Within HSE06, a Ti-on-Mg substitution neighboring a B-on-Mg substitution (TiMg–BMg) in MgO (charge 0, spin 3/2, about C1 symmetry, nucleus: Mg with 6 O at 2.02 to 2.12 Å and 1 B at 2.53 Å, 4.26 Å from the atom with the most spin) (remark: a state with opposed spins is lower; the ground state is unsure; the isotropic part lacks core polarization) is found to have an isotropic HFCC of magnesium-25 of -1.33 MHz and a ²⁵Mg axial hyperfine parameter b (A∥ = a + 2b) of -0.07 MHz.